Calculated properties

Formula  Space group  System  Method  Remark  Result
amorphous ternary oxide containing indium and gallium in a mole ratio of 2 to 1  -  O atom (neighbours Ga at 1.91 Å (which has 6 O), Ga at 1.98 Å (5 O), In at 2.05 Å (5 O), In at 2.55 Å (6 O); 2.38 Å from the defect) at an O vacancy holding one H (charge -1; as H on metal; the missing O was bonded to 2 In and 1 Ga; nearest metals Ga at 1.9 Å, In at 2.1 Å, In at 2.3 Å, In at 3.2 Å and Ga at 3.3 Å)  LAK on r2SCAN geometries  such values missed their lab check; a learned potential made the glass; metals trap two of the electrons, and in HSE06 such forms are almost never as stable as charge +1  ¹⁷O QCC (C_Q) 4.08 MHz; EFG asymmetry parameter η 0.37
a single Mo adatom on Al(111)  -  -  DFT (PBEsol)  the same calculation in r2SCAN+rVV10 missed its lab check on barriers; the search for paths was incomplete; a lower route may have been missed; functionals disagree on its spin  Ea (exchange mechanism, adatom with surface atom) 0.150 eV
amorphous ternary oxide containing gallium and zinc in a mole ratio of 5 to 1  -  O atom (bonded to 2 Ga and 1 Zn; 2.73 Å from the defect) at interstitial H (charge -1; as H on metal; nearest metals Zn at 1.6 Å, Ga at 1.8 Å, Ga at 2.7 Å, Ga at 2.8 Å and Ga at 2.8 Å)  DFT (r2SCAN)  such values missed their lab check; a learned potential made the glass; usually not the lowest form at this charge  ¹⁷O QCC (C_Q) 5.78 MHz; EFG asymmetry parameter η 0.51
amorphous In-Ga-Zn oxide (In:Ga:Zn = 2:1:3)  -  In atom (neighbours O at 1.98, 2.05 and 2.06 Å; nearest metal Ga at 3.29 Å; 2.38 Å from the defect) at an O vacancy (charge +2; the missing O was bonded to 2 In and 2 Zn; nearest metals In at 2.4 Å, In at 2.4 Å, Zn at 2.6 Å, Zn at 3.4 Å and Zn at 3.5 Å)  DFT (r2SCAN)  such values missed their lab check, which had only other elements; a learned potential made the glass  indium-115 quadrupolar coupling C_Q 638 MHz; EFG asymmetry parameter η 0.43
a free-standing (001) film of 6 cation layers cut from polar orthorhombic (Pca21) Hf0.5Zr0.5O2  -  polar axis c, Hf and Zr in alternate planes, with 3 H2O taken up on each face per 26 Å² cell, faces named by its polarization as cut  r2SCAN+rVV10  not checked against measurements; the film left that phase as it relaxed, and what it became depends on the search  excess stress per surface in the direction of the 5.04 Å cell edge (positive values tensile) -6.74 N/m; excess stress per surface transverse to the 5.04 Å cell edge (positive values tensile) -7.49 N/m; per-face excess shear stress magnitude along the 5.04 Å cell vector 0.02 N/m
quartz (SiO2)  P3221  oxygen-site sulfur next to a native oxygen interstitial, charge +1, spin 1/2, about C1 symmetry, nucleus: Si with 3 O at 1.57 to 1.59 Å and 1 S at 2.17 Å, 2.17 Å from the atom with the most spin  PBEsol on HSE06 geometries  the isotropic part lacks core polarization  isotropic ²⁹Si hyperfine parameter A_iso 16.1 MHz; anisotropic part b of the silicon-29 hyperfine interaction (where A∥ = a + 2b) 0.37 MHz
the reaction AlH(dmap)* → AlH* + dmap* on Al/Cu-terminated θ-CuAl2(101)  -  dmap: 1-dimethylamino-2-propoxide  r2SCAN+rVV10//rev-vdW-DF2  the same calculation in rev-vdW-DF2 missed its lab check; the surface itself rearranges; DFT didn't follow the whole path  ETS − EIS, with the adsorbed reactant as initial state 1.33 eV
GaAs  F-43m  As-core undissociated 60° dislocation with Fe on the Ga site,, Burgers vector 1/2⟨110⟩, line along ⟨110⟩, glide plane (111), core structure: glide set, with a 5/7 ring and a single period, one defect per 16.0 Å of line  DFT (r2SCAN)  this method missed its lab check in Si  defect–dislocation binding energy for q = 0, positive for attraction 0.34 eV
interstitial Zn near the interface of amorphous SiO2 on amorphous InGaZnO4 (model 2)  -  0.7 Å into the amorphous SiO2 from interface 1, bonded to 4 O at charge +2, bonded to 4 O at charge 0  HISS  one site in one model; one charge is only metastable; includes a wider rearrangement of the stack; the same calculation in HSE06 missed its lab check  (+2/+1) charge transition level above the a-InGaZnO4 VBM 4.05 eV
Ge(111) with one H on each top Ge atom  -  etch step (*Ge)3Ge(CH3) + HF(g) → (*Ge)2GeF(CH3) + *GeH (HF breaking the Ge-Ge back bond), in-plane supercell area: 1.25 nm2  transition-state theory on r2SCAN+rVV10  this method missed its lab check on barriers  common logarithm of the reaction frequency per free site in s⁻¹ at 25 °C, gas supplied at 1 Torr -27.2; common logarithm of the reaction frequency per free site in s⁻¹ at 250 °C, gas supplied at 1 Torr -14.4; common logarithm of the reaction frequency per free site in s⁻¹ at 600 °C, gas supplied at 1 Torr -7.4; log10 of the rate coefficient in s⁻¹ for crossing the activation barrier from the adsorbed state, 25 °C -20.7
ordered Ga0.875Al0.125As  F-43m  gallium-site tantalum, chemically ordered alloy, 4a site, 4 As neighbors, mean bond length 2.46 Å  r2SCAN with HSE06 band edges  spin-orbit coupling matters here, and is left out; less sure for a partly filled d or f shell  (0/+1) thermodynamic transition level above the valence band edge 0.60 eV; donor ionization energy (0/+1) 0.88 eV
OH-covered bixbyite In2O3(111), bridging OH site density 3.4 per nm²  -  reaction O-GaCl2* + H2O → O-GaCl(OH)* + HCl (co-reactant's ligand exchange; following O-H* + GaCl3 → O-GaCl2* + HCl; the grafted Ga is bonded to one O and one OH of the surface), 1.78 nm² simulation cell  RPBE//r2SCAN+rVV10  not checked against measurements  energy of adsorption before reaction, with negative values for bound states -0.46 eV; ΔE_rxn from the separated reactants to the separated products 0.59 eV; reaction energy to the adsorbed product state, referenced to the separated reactants, before desorption 0.48 eV; desorption energy E_des (gaseous product) 0.11 eV
gas-phase reaction Ru(dmbd)(CO)2 + SiH3NHSiH3 → RuH(N(SiH3)2)(dmbd)(CO)2  -  second reactant: a molecular model of an imide bridge; surface modeled: silicon nitride; dmbd: 2,3-dimethylbutadiene  r2SCAN-D4//ωB97X-D3(BJ)  not checked against measurements; the new group bends back onto the metal, which a surface may not allow; an atom bridges the metal and another atom in the product  reaction enthalpy ΔHr (298 K) -22.3 kJ/mol
Si2H6 adsorbed on Si-terminated tetragonal WSi2(112) precovered with 14.5 Si per nm²  -  1.24 nm² cell  r2SCAN+rVV10//rev-vdW-DF2  the same calculation in rev-vdW-DF2 missed its lab check on clean surfaces; the surface itself rearranges; the layer rearranges into a lower form than its reference; an adsorbed state may be short-lived; the search may have missed a lower arrangement of the layer  E_ads (negative if bound) -0.66 eV; change in adsorption energy relative to the clean surface (positive = weaker binding) -0.27 eV
wurtzite AlN  P63mc  aluminum-site ruthenium, charge -2, spin 3/2, about C3v symmetry, nucleus: Al with 4 N at 1.87 to 1.91 Å, 5.26 Å from the atom with the most spin, mean of 6 alike  r2SCAN on HSE06 geometries  the isotropic part lacks core polarization  isotropic hyperfine parameter a for ²⁷Al 1.89 MHz; b(²⁷Al) = (A∥ − A_iso)/2 0.22 MHz
amorphous ternary oxide containing indium and gallium in a mole ratio of 1 to 5  -  Ga atom (with a share of the trapped electrons; neighbours O at 1.87, 1.91 and 1.94 Å; nearest metal Ga at 2.47 Å; 1.45 Å from the defect) at an O vacancy (charge 0; the missing O was bonded to 3 Ga; nearest metals Ga at 1.4 Å, Ga at 1.7 Å, Ga at 2.1 Å, Ga at 3.1 Å and Ga at 3.6 Å)  HSE06 on r2SCAN geometries  such values missed their lab check; a learned potential made the glass  ⁷¹Ga NMR quadrupolar coupling parameter C_Q -21.9 MHz; EFG asymmetry parameter η 0.81
the reaction CoO(Me-amd)* → CoO* + Me-amd* on Co(0001)  -  Me-amd: N,N'-dimethylacetamidinate  harmonic transition-state theory on RPBE//rev-vdW-DF2  the saddle has no imaginary mode on a rigid slab  log10 kf(200 °C) in s⁻¹ 2.0; log10 kf(300 °C) in s⁻¹ 3.8; log10 kf(400 °C) in s⁻¹ 5.1; base-10 logarithm of the per-site reverse rate constant in s⁻¹ at 300 °C and unit coverages 6.0
Sc-substituted polar orthorhombic Hf0.5Zr0.5O2 with Sc on 12.5% of cation sites and 3.12% of the O sites vacant to compensate it  -  on a (001) polar-phase template at +2% epitaxial strain, in its own energetically favored orientation, one Hf14Zr14Sc4O62 quasirandom configuration  HSE06 on r2SCAN+rVV10 geometries  not checked against measurements  energy of the highest filled state with respect to the polar Pca2_1 film's, with the anions as the alignment reference -0.01 eV; lowest unoccupied level relative to that of the polar Pca21 film, aligned at the anions 0.00 eV
baddeleyite-type HfO2  -  hafnium-site silicon next to hafnium-site tantalum, charge 0, spin 1/2, about C1 symmetry, nucleus: O with 1 Si at 1.67 Å and 2 Hf at 2.13 to 2.18 Å, 1.67 Å from the atom with the most spin  PBEsol on HSE06 geometries  -  ¹⁷O Fermi contact term -65.2 MHz; anisotropic ¹⁷O hyperfine coupling constant b (A∥ = a + 2b) -8.33 MHz; ¹⁷O CQ -3.11 MHz; net unpaired spin inside the atomic Voronoi polyhedron 0.055 electrons
gas-phase dissociative electron attachment e⁻ + RhCp(NCMe) → Rh(NCMe) + Cp⁻  -  NCMe: acetonitrile  PBE0-D3(BJ)//ωB97X-D3(BJ)  not checked against measurements  thermochemical threshold at 0 K 1.73 eV
Al replacing Si at the N-terminated wurtzite AlN(000-1)/C54 TiSi2(001) coincidence interface  -  substituting on the most open Si site, one solute atom per 0.79 nm², matched at 4:9 surface cells, rotated by 0.1°, AlN strained by 2.5% and 1.9%, with a the shortest axis and c the longest  DFT (r2SCAN)  not checked against measurements; an idealized interface, with no sites tried inside the AlN  segregation energy from substitutional solution in the TiSi2 bulk (negative when the solute is bound) -0.48 eV
otherwise H-covered Si(110)  -  band of the Ge-H stretch of GeH bonded to three Si (one mode per cell) at the reacting site before the step Cl* + H* → HCl(g) (at two top atoms that face each other across a trough (Ge-Cl and Ge-H)), 1.3 nm² cell  rev-vdW-DF2  -  ⟨d⟩ of the stretching bonds 1.548 Å
4-atom Zn cluster on β-Si3N4(10-10) with 4.5 NH2 and 4.5 NH per nm²  -  before reaction with the surface  rev-vdW-DF2  the same calculation in r2SCAN+rVV10 missed its lab check; may include a change of the surface itself  energy change on going from the flat-lying to the heaped or upright form -0.42 eV
amorphous In-Ga-Zn oxide (In:Ga:Zn = 4:1:1)  -  In atom (bonded to 6 O; 3.70 Å from the defect) at an O vacancy holding one H (charge +1; as H on metal; the missing O was bonded to 3 In; nearest metals In at 2.1 Å, In at 2.2 Å, In at 2.9 Å, In at 3.7 Å and In at 3.7 Å)  LAK on r2SCAN geometries  such values missed their lab check, which had only other elements; a learned potential made the glass  indium-115 quadrupolar coupling C_Q -90 MHz
zinc blende AlN with Ga on 4.17% of the cation sites and La on 4.17% of the cation sites  -  stress-free, one quasi-random Al44Ga2La2N48 cell  DFT (r2SCAN)  the same calculation in HSE06 missed its lab check  theoretical band-gap energy (counting any defect levels) 3.35 eV
a shorted capacitor of polar (Pca21) ZrO2 (111) between Ru(0001) electrodes  -  6 cation planes thick, hcp Ru strained to fit the film, abrupt single-domain model, polarization counted from cubic fluorite, with 1/2 O added and 1/2 H added for each outermost cation at its top interface, polarized away from the top interface  PBEsol with a finer k-mesh on r2SCAN+rVV10 geometries  the same calculation in HSE06 missed its lab check  n-type SBH (polarization away from the interface) 1.67 eV; electron injection barrier at the electrode to which the polarization points 1.62 eV; depth of the valence-band maximum below the electrode Fermi level (P away from the interface) 2.15 eV; Schottky barrier for holes ΦBp (P toward the contact) 2.20 eV
amorphous ternary oxide containing gallium and zinc in a mole ratio of 1 to 2  -  O atom (bonded to 2 Ga and 2 Zn; 3.70 Å from the defect) at an O vacancy (charge +2; the missing O was bonded to 1 Ga and 3 Zn; nearest metals Ga at 1.8 Å, Zn at 2.2 Å, Zn at 2.3 Å, Zn at 2.3 Å and Zn at 3.1 Å)  HSE06 on r2SCAN geometries  such values missed their lab check; a learned potential made the glass  ¹⁷O QCC (C_Q) 1.54 MHz
bare amorphous InGaZnO4  -  etch step COF2(g) → COF (on 1 Ga and 1 O) + F (on 2 Zn), with the surface's O-Ga and In-O formed (COF2 breaking its C-F bond), 1.16 nm² cell  HSE06-D3(BJ)//r2SCAN+rVV10  not checked against measurements; one patch of a glass that a learned potential made; the adsorbed state is a chemically bound adduct; the path starts from an adduct  energy change on adsorption of the intact reactant (negative if bound) -1.27 eV
bond-breaking attack by aqueous HF, with H3O⁺ present, on the Ga–O bond of the Ga-silicate model cluster Ga(OH)2(H2O)–OSi(OH)3  -  route starting with metal binding of the new group, in 1 M pre-associated etchant with 3 extra explicit solvent waters  B3LYP-D4/C-PCM  this method missed its lab check; the metal has fewer neighbors than in many solids, so may react far more easily than its film; the metal may hold too few waters; ωB97M-V's barriers on metals are below measured ones; forms with a further bridge, which can be much lower, were left out  Gibbs free energy increase at 25 °C between the two points that define the ωB97M-V barrier 41.7 kJ/mol
(101) ZnF2 surface  -  reaction Zn(CH3)* + F* → Zn vacancy + ZnF(CH3)(g) at a top Zn atom (originally bonded to 5 F), in-plane supercell area: 1.32 nm2  HSE06-D3(BJ)//r2SCAN+rVV10  not checked against measurements  desorption energy of the etching product 2.12 eV
Ta3N5 glass  -  reaction Ta-N + CH3OH → Ta-OCH3 + H-N of one molecule with one Ta-N bond, at a typical 2.09 Å Ta–N bond (attacked Ta with CN = 5 to N, leaving N bound to 4 Ta, angles 97°, 99° and 148° to the bond), final state  r2SCAN+rVV10  a learned potential made the glass; other bonds change too; the molecule splits at another bond first; the attacked bond doesn't fully break  Ta–N distance (attacked atom to leaving atom) 2.24 Å; distance between the attacked Ta and the O of the molecule 2.03 Å; r(O_mol···H_transferred) 1.50 Å; leaving N–transferred H separation 1.07 Å
reaction in water in which H2SO5 oxidizes the Si–H bond of SiH2(SiH3)–H (a molecular model of silicon)  -  +3 explicit H2O, [preassociated etchant] = 1 M, one-step oxidation  ωB97M-V/C-PCM//B3LYP-D4  this method missed its lab check; probably too high, as this functional overestimates saddles with a long O-O bond  Gibbs energy of the transition state relative to the separated reactants (Si-O forms, H-O forms, Si-H breaks, O-O breaks and H transfer, 25 °C) 144.7 kJ/mol